Formula; Space group; System; Method; Result; experiment
Nb2GaB2; P4/mbm, No. 127; -; r²SCAN; "crystal density 7.72 g/cm3; cohesive energy of the solid 6.07 eV per atom; D(EF) 0.54 per eV per atom"; -
CuC6N2H8Cl; C2/c; -; r2SCAN+rVV10; "crystal density 1.93 g/cm3; decomposition energy (negative if stable) 190 meV atom⁻¹; cohesive energy of the solid 4.59 eV per atom"; -
Tl2CdSiTe4; I-42m; -; r²SCAN; "crystal density 6.73 g/cm3; decomposition energy (negative if stable) -13 meV atom⁻¹; cohesive energy of the solid 2.74 eV per atom"; density 7.075 g/cm³ (tetragonal, X-ray density)
Fe7PdN; I-4m2; -; r²SCAN; "crystal density 8.02 g/cm3; decomposition energy (negative if stable) 53 meV atom⁻¹; cohesive energy of the solid 4.65 eV per atom; D(EF) 0.85 per eV per atom"; -
WCoSi; Cmcm, No. 63; -; r2SCAN+rVV10; "crystal density 12.60 g/cm3; decomposition energy (negative if stable) -40 meV atom⁻¹; cohesive energy of the solid 6.44 eV per atom; D(EF) 0.57 per eV per atom"; -
Ba3CaSi2O8; P-3m1, No. 164; -; r²SCAN; "crystal density 4.95 g/cm3; decomposition energy (negative if stable) -9 meV atom⁻¹; cohesive energy of the solid 6.16 eV per atom"; -
Fe3Co4As; Im-3m, No. 229; -; r²SCAN; "crystal density 8.51 g/cm3; decomposition energy (negative if stable) 80 meV atom⁻¹; cohesive energy of the solid 4.61 eV per atom; D(EF) 0.40 per eV per atom"; -
Ca(O2)2; I4/mcm; -; r²SCAN; "crystal density 2.68 g/cm3; cohesive energy of the solid 3.89 eV per atom"; -
Sr4CuFe3O12; Im-3m, No. 229; -; r²SCAN; "crystal density 5.75 g/cm3; decomposition energy (negative if stable) 12 meV atom⁻¹; cohesive energy of the solid 5.07 eV per atom; D(EF) 0.20 per eV per atom"; -
NaMgN; P4/nmm, No. 129; -; r2SCAN+rVV10; "crystal density 2.53 g/cm3; decomposition energy (negative if stable) 81 meV atom⁻¹; cohesive energy of the solid 3.06 eV per atom"; -
orthorhombic MnNiSi; -; -; r2SCAN+rVV10; "crystal density 6.62 g/cm3; decomposition energy (negative if stable) -71 meV atom⁻¹; cohesive energy of the solid 4.94 eV per atom; D(EF) 0.22 per eV per atom"; -
NaV3O8; P2/c, No. 13; -; r2SCAN+U; "crystal density 3.85 g/cm3; decomposition energy (negative if stable) 31 meV atom⁻¹"; -
RhV2O6; P42/mnm, No. 136; -; r²SCAN; "crystal density 5.58 g/cm3; decomposition energy (negative if stable) 20 meV atom⁻¹; cohesive energy of the solid 5.63 eV per atom; D(EF) 0.28 per eV per atom"; -
Cs2Pt3Se4; Fmmm, No. 69; -; GGA-PBE; "crystal density 6.84 g/cm3; decomposition energy (negative if stable) -21 meV atom⁻¹; cohesive energy of the solid 3.89 eV per atom"; -
SrLa2FeO5; I4/mcm; -; GGA-PBE; "crystal density 6.12 g/cm3; decomposition energy (negative if stable) 151 meV atom⁻¹; cohesive energy of the solid 6.04 eV per atom; D(EF) 0.26 per eV per atom"; -
Sr2CrGeO6; P4/mmm, No. 123; -; r2SCAN+U; "crystal density 5.93 g/cm3; decomposition energy (negative if stable) 67 meV atom⁻¹"; -
Cs2AgF6; I4/mmm, No. 139; non-spin-polarized; r2SCAN+rVV10; "crystal density 4.60 g/cm3; cohesive energy of the solid 3.16 eV per atom; D(EF) 1.057 per eV per atom"; -
Mg5Si2Te; P4/nmm; -; r2SCAN+rVV10; "crystal density 2.66 g/cm3; decomposition energy (negative if stable) 32 meV atom⁻¹; cohesive energy of the solid 3.03 eV per atom"; -
YMnNi; C2/m, No. 12; -; r²SCAN; "crystal density 6.01 g/cm3; cohesive energy of the solid 4.27 eV per atom; D(EF) 0.71 per eV per atom"; -
K3LuCl6; P-31c, No. 163; -; GGA-PBE; "crystal density 2.38 g/cm3; decomposition energy (negative if stable) -27 meV atom⁻¹; cohesive energy of the solid 3.70 eV per atom"; -
NpTc2; I41/amd, No. 141; -; r²SCAN; "crystal density 13.22 g/cm3; decomposition energy (negative if stable) -17 meV atom⁻¹; cohesive energy of the solid 5.70 eV per atom; D(EF) 0.95 per eV per atom"; -
Cs2NaYF6; Fm-3m; -; GGA-PBE; "crystal density 4.19 g/cm3; decomposition energy (negative if stable) -21 meV atom⁻¹; cohesive energy of the solid 4.70 eV per atom"; -
Li4SrCaSi2; R-3m, No. 166; -; r2SCAN+rVV10; "crystal density 2.36 g/cm3; cohesive energy of the solid 2.88 eV per atom; D(EF) 0.011 per eV per atom"; -
N3I; P21/m, No. 11; -; r²SCAN; "crystal density 3.01 g/cm3; decomposition energy (negative if stable) 781 meV atom⁻¹; cohesive energy of the solid 3.14 eV per atom"; -
ZrMoPd6; P63/mmc, No. 194; -; r²SCAN; "crystal density 11.02 g/cm3; decomposition energy (negative if stable) 70 meV atom⁻¹; cohesive energy of the solid 4.90 eV per atom; D(EF) 0.43 per eV per atom"; -
Ti3Ta6C7Br2; P3m1, No. 156; -; r²SCAN; "crystal density 10.35 g/cm3; decomposition energy (negative if stable) 37 meV atom⁻¹; cohesive energy of the solid 7.43 eV per atom; D(EF) 0.27 per eV per atom"; -
AlTaO4; C2/m, No. 12; -; r²SCAN; "crystal density 6.41 g/cm3; decomposition energy (negative if stable) 10 meV atom⁻¹; cohesive energy of the solid 7.00 eV per atom"; AlTaO4 (alumotantite, Pbcn): density 7.47 g/cm³
TiTaAlC; P-3m1, No. 164; -; r²SCAN; "crystal density 7.90 g/cm3; decomposition energy (negative if stable) 30 meV atom⁻¹; cohesive energy of the solid 6.66 eV per atom; D(EF) 0.24 per eV per atom"; -
antiperovskite Ba3SnO; Pm-3m; -; r2SCAN+rVV10; "crystal density 5.65 g/cm3; decomposition energy (negative if stable) -69 meV atom⁻¹; cohesive energy of the solid 4.27 eV per atom; D(EF) 0.02 per eV per atom"; -
Li4TeO5; I4/m; -; r²SCAN; "crystal density 4.26 g/cm3; decomposition energy (negative if stable) 21 meV atom⁻¹; cohesive energy of the solid 4.16 eV per atom"; -
CsCl-type HfRu; -; -; GGA-PBE; "crystal density 13.55 g/cm3; decomposition energy (negative if stable) -363 meV atom⁻¹; cohesive energy of the solid 7.35 eV per atom; D(EF) 0.20 per eV per atom"; -
IrAgPb; Pnma, No. 62; -; r²SCAN; "crystal density 14.22 g/cm3; cohesive energy of the solid 3.90 eV per atom; D(EF) 0.46 per eV per atom"; -